Crystal; Space group; Case; Theory; Remark; Result
α-cristobalite SiO2(101) with 4.9 single silanols per nm²; -; etch step (*O)3Si(CF3) + HCl(g) → (*O)2SiCl(CF3) + *OH (HCl breaking the Si-O back bond), 1.63 nm² cell; rev-vdW-DF2//r2SCAN+rVV10; not checked against measurements; "binding energy of the reactant to the surface (negative if bound) -0.37 eV; energy of the product state with respect to the non-interacting reactants 0.30 eV; ΔEr for the best of the sites examined (separated reactants to product) 0.09 eV"
hydroxylated monoclinic HfO2 (-111) facet with 2.3 terminal OH and 2.3 μ-OH groups per nm²; -; "Hf atom (in C9H24HfN3; bonded to 3 N, and to 2 O of the surface) of the adsorbed product of the step O-H* + Hf(NEtMe)4 → O-Hf(NEtMe)3* + HNEtMe, coverage 0.76 per nm²"; r2SCAN+rVV10; the product may have lower forms; "min. Hf-N bond distance 2.06 Å; distance from Hf to its farthest bonded N neighbor 2.21 Å; closest Hf–O contact distance to the surface 1.92 Å; longest Hf–O bond length to the surface 2.20 Å; Δz above the uppermost heavy atom of the adsorbate-free surface 0.9 Å"
non-crystalline InGaZnO4; -; "Ga atom (neighbours O at 1.78, 1.85 and 1.87 Å; H at 1.63 Å; nearest metal Zn at 2.87 Å; 1.63 Å from the defect) at an O vacancy holding one H (charge +1; as H on metal; the missing O was bonded to 2 In, 1 Ga and 1 Zn; nearest metals Ga at 1.7 Å, In at 2.4 Å, Zn at 2.6 Å, In at 2.8 Å and Zn at 3.2 Å)"; DFT-r2SCAN; "not checked against measurements; a learned potential made the glass; without the cell's charged background, about 0.2 eV higher per unit of positive charge; with the core hole its sign may differ"; "initial-state Ga 1s core-level binding energy shift relative to the Ga average in the defect-free film 0.36 eV; ΔEB(Ga 1s, initial state) with respect to the same site in the defect-free cell 0.29 eV"
H loss from cyclo[C(CHC)CH(O)CCHCHCH]* to the surface, giving cyclo[C(CHC)CCHCHCCH(O)]* + H*, on Ru(10-15); -; -; harmonic transition-state theory on RPBE//rev-vdW-DF2; -; "log10 kf(200 °C) in s⁻¹ 6.4; log10 kf(300 °C) in s⁻¹ 7.6; log10 kf(400 °C) in s⁻¹ 8.4; log10(k_rev/s⁻¹) at 300 °C, per site at unit coverages 7.4"
In in place of one Ta atom 1.2 Å below the Si-terminated TaSi2(10-12) surface; -; In relaxes off the site; rev-vdW-DF2; this method missed its lab check on pure metals; "E_subst for In replacing Ta, with μ(In) = E(InH3, gas) − (3/2)E(H2, gas) and μ(Ta) = E(solid Ta) per atom -0.80 eV; segregation energy ΔE_seg referenced to a like site 4.2 Å beneath the surface (negative values favour this site) -3.10 eV"
gaseous ZnMe(NEtMe); -; name: (ethylmethylamido)(methyl)zinc; CCSD(T)//ωB97X-D3(BJ); not checked against measurements; "IE_v 7.55 eV; first adiabatic ionization energy 7.36 eV"
SiClOC(CH3)(CHC(CH3)(O)) adsorbed on Ru/Si-terminated CsCl-type RuSi(110); -; -; rev-vdW-DF2; -; "internal O-Si bond length of the adsorbate 1.74 Å; internal Si-Cl bond length of the adsorbate 2.09 Å"
H at an interstitial site in amorphous In-Ga-Zn oxide (In:Ga:Zn = 2:1:2 at. ratio); -; -; DFT-r2SCAN; "a learned potential made the glass; not checked against measurements; leaves out levels buried in the valence band; some of its traps are shallow in r2SCAN, and may ionise in a larger cell"; standard deviation over sites of the filled Kohn-Sham defect level (charge -1, as a hydroxyl beside two trapped electrons) 0.31 eV
isolated neutral I–Hg atom pair; -; lowest electronic state found, relative to the separate atoms; scalar-relativistic r2SCAN; not checked against measurements; "interatomic potential at 1.5 Å 42.09 eV; interatomic potential at 1.6 Å 27.70 eV; interatomic potential at 1.8 Å 11.60 eV; interatomic potential at 2 Å 4.295 eV; interatomic potential at 2.2 Å 1.052 eV; interatomic potential at 2.4 Å -0.281 eV"
a free-standing (001) film of 5 cation layers cut from α-PbO2-type (Pbcn) TiO2; -; indexed on a 4.5 × 5.5 × 4.9 Å cell, bare; PBEsol on r2SCAN+rVV10 geometries; not checked against measurements; "E_surf (mean of both faces) 1.23 J/m^2; absolute value of the vacuum-level discontinuity across the film 0.00 eV"
Ir (iridium); Fm-3m; substitutional Au; PBEsol + defect scattering theory; spin-orbit coupling would change it; specific residual resistivity (dilute limit) 2.36 μΩ cm per at.%
Ta2N; P-3m1; randomly placed Cl atoms on N sites, 12.1 per 100 lattice sites, or 36% of the N sites; DFT-PBEsol; "the lattice partly rebuilt itself on relaxing; a cell changed shape, which a film might not allow; not fully relaxed"; "typical nearest-neighbour Cl–Cl separation 2.79 Å; typical nearest-neighbor distance from Cl to N 2.95 Å; typical nearest-neighbor distance from Cl to Ta 2.43 Å; typical nearest-neighbour N–N separation 3.03 Å; typical nearest-neighbor distance from N to Ta 2.13 Å; typical nearest-neighbour Ta–Ta separation 2.76 Å"
RuO3 on the Al-terminated (100) surface of RuAl; -; -; optB88-vdW//rev-vdW-DF2; the same calculation in rev-vdW-DF2 missed its lab check; "adsorption energy (negative values indicate binding) -6.79 eV; formation energy with Ru(s), H2O(g) and H2(g) as reference states -1.03 eV"
short-circuited metal-insulator-metal stack (metal: Al(111), insulator: wurtzite AlN(0001)); -; 8 cation planes thick, fcc Al strained to fit the film, abrupt single-domain model; r2SCAN+rVV10; not checked against measurements; average out-of-plane polar cation–anion displacement in the bulk 0.59 Å
bare Au(111); -; ordered monolayer of the thiol C6HF5S (R-SH → RS* + ½ H2, R = pentafluorophenyl), 3.43 molecules per nm², 2 per cell; optB88-vdW on rev-vdW-DF2 geometries; "this kind of calculation missed its lab check; without the metal adatoms that real thiolates bind; such changes were mostly too negative; noisy by about 0.05 eV; without the herringbone reconstruction"; Φ_coated − Φ_uncoated 0.17 eV
W(NtBu)2(NMe2)2 adsorbed on Si(100)-(2×1), with one H on each dimer atom; -; coverage 0.42 per nm², intact; r2SCAN+rVV10; -; "distortion energy of the surface on adsorption 0.01 eV; adsorbate distortion energy 0.03 eV; adsorbate-slab interaction energy, excluding deformation energies -0.72 eV; nonlocal correlation contribution to the adsorption energy (dispersion) -0.57 eV"
dual cation-doped m-Hf0.5Zr0.5O2 (P21/c) with La on 12.5% and Si on 6.25% of cation sites and charge-compensating vacancies on 3.12% of O sites; -; stress-free, one quasi-random Hf13Zr13La4Si2O62 cell; DFT-r2SCAN; -; "mean static relative permittivity at constant strain 20.0; smallest eigenvalue of the static εr tensor at zero strain change 17.8; intermediate principal static κ at fixed strain 19.8; largest principal static εr at constant strain 22.3"
the gas-phase dissociative electron attachment e⁻ + ZnCl(NSi2H6) → Zn(NSi2H6) + Cl⁻; -; -; r2SCAN-D4//ωB97X-D3(BJ); not checked against measurements; thermochemical threshold Eth(0 K) 0.91 eV
ligand exchange between [Sn(HO2)(OH)5]²⁻ and H2O2 in water (yielding [Sn(HO2)2(OH)4]²⁻ + H2O); -; ligand, in any protonation state: peroxide; PBE0-D3(BJ)/SMD//B3LYP-D4 with no outer waters; not checked against measurements, and ωB97M-V/SMD's mean absolute error on binding constants is 8.1 log units; decadic logarithm of Keq at 25 °C 2.1
cubic strontium titanate; Pm-3m; In-for-Sr substitution; DFT-HSE06; "the host's gap is unsure; this method missed its lab check"; "charge-state transition level (-/+) referenced to the VBM 2.88 eV; charge-state transition level (-/+) under the CBM 0.45 eV"
(0001) face of bare cobalt; -; ordered monolayer of the alkyne C14H26 (R-C≡CH → RCC* + ½ H2, R = dodecyl); optB88-vdW on rev-vdW-DF2 geometries; this kind of calculation missed its lab check; packing density with the lowest energy per molecule among 3.81, 4.76 and 5.44 4.76 molecules/nm²
4H-silicon carbide; -; Ge-for-Si substitution, 4H polytype, charge 0, on the Si site with 4 C at 1.89 to 1.90 Å, atom: Si with 4 C at 1.87 to 1.90 Å, 3.1 Å from the defect; HSE06 ΔSCF on r2SCAN geometries; "such values missed their lab check; the frozen core may make Si's shifts 10 to 20% too large"; "silicon 2p core-electron binding energy minus its value at the same site in the defect-free lattice -0.03 eV; Si 2p XPS chemical shift vs. the mean of all silicon sites in the defect-free crystal -0.01 eV"
gaseous Hf(NH2)3(NMe2); -; name: triamido(dimethylamido)hafnium; ωB97M-V//ωB97X-D3(BJ); not checked against measurements; "IE_v 8.01 eV; first adiabatic ionization energy 7.21 eV"
a-Si3N4 with 4.3 NH2/nm² and 4.3 NH/nm²; -; "reaction N-H* + Hf(MeCp)2Me(OMe) → N-Hf(MeCp)2(OMe)* + CH4 (Hf(MeCp)2Me(OMe) = methoxo(methyl)bis(methylcyclopentadienyl)hafnium) at a full inhibitor layer of acetic acid (bound by AcOH + NH2* → C2H3O2* + NH3; 4.3 per nm²), 1.16 nm² cell, gas at 10 Pa"; transition-state theory on optB88-vdW//r2SCAN+rVV10; "not checked against measurements; a spectator ligand has slipped on or left its metal; its edge-sharing tetrahedra may be unusually reactive; one patch of a glass that a learned potential made; the slab has a lower form; with estimated vibrations"; "log10 of net reaction events per site per second at 150 °C, disregarding competing reactions -22.5; log10 of net reaction events per site per second at 250 °C, disregarding competing reactions -19.1; log10 of net reaction events per site per second at 350 °C, disregarding competing reactions -16.8"
SiCH3 adsorbed on Si-terminated ZrSi2(021) (axes c < a < b); -; -; rev-vdW-DF2; this method missed its lab check; E_f [CH4(g)/SiH4(g)/H2(g) reference] -0.60 eV
2H-MoS2; P63/mmc; O on S's site next to interstitial H, 2H polytype, at the measured lattice, charge +1, C3v symmetry, local vibrational mode: the 3rd highest of 3; DFT-r2SCAN; -; "H→D isotope shift of the defect's harmonic vibrational frequency -10.5 cm-1; harmonic H/D frequency ratio with the defect's H replaced by D 1.021; harmonic wavenumber shift Δν on substituting ¹⁸O for ¹⁶O at the defect's oxygen site -18.8 cm-1"
aqueous-phase Si–N bond breaking by HF in silicon nitride modeled by the SiF3-NHSi(OH)3 cluster; -; 3 further explicit waters, etchant at 1 mol/L, associative path; PBE0-D3(BJ)/SMD//B3LYP-D4; "this method missed its lab check; the change with temperature is unreliable; ωB97M-V's Si-N barriers are far below those from measured etch rates"; log10 of the Eyring rate constant per bond (s⁻¹) at 80 °C and 1 M etchant 7.2
gaseous Hf(SH); -; name: (sulfanyl)hafnium; ωB97X-D3(BJ); the neutral has a lower form; energy of zero-point vibrations 0.212 eV
iodine transfer to the surface (SiI4* → SiI3* + I*) on tetragonal MoSi2(112) with Si termination and an initial Si adatom density of 7.3 nm⁻²; -; 1.24 nm² cell; optB88-vdW//rev-vdW-DF2; "the same calculation in rev-vdW-DF2 missed its lab check on clean surfaces' barriers; the surface itself rearranges; the layer rearranges into a lower form than its reference; the search may have missed a lower arrangement of the layer"; reverse activation energy relative to the separately adsorbed products 1.59 eV
amorphous In2O3 containing an O_i defect; -; at a site where it rests at charge 0 as a peroxide ion, with O bonded to In at 2.13 Å, and O bonded to In at 2.11 Å, In at 2.17 Å; HSE06 (relaxed in HSE06); "a learned potential made the glass; not checked against measurements, and a related check on crystals missed; one site in one model; includes a lasting rearrangement of the glass"; "charge-state transition level (-/0) under the CBM 0.18 eV; charge-state transition level (-/0) referenced to the VBM 1.97 eV"
IrAl (CsCl prototype), Σ3 (112)[1-10] symmetric tilt grain boundary, Ir on Al site; -; one antisite atom per 0.88 nm²; RPBE; not checked against measurements; minimum segregation energy over all sites, relative to a substitutional site in bulk IrAl (negative if bound) -1.44 eV
intermediate in the gas-phase ligand-exchange reaction Hf(CH3O)4 + BH3 → HfH(CH3O)3 + BH2OCH3; -; singlet, with both the old and the new bonds; ωB97X-D3(BJ); -; "r(Hf–O) of the scissile bond 2.19 Å; Hf-O MBO (bond broken on reaction) 0.44; r(B–H) of the scissile bond 1.25 Å; B-H MBO (bond broken on reaction) 0.76; distance between the Hf and H atoms that become bonded in the reaction 2.24 Å; MBO(Hf–H) for the bond formed during the reaction 0.20"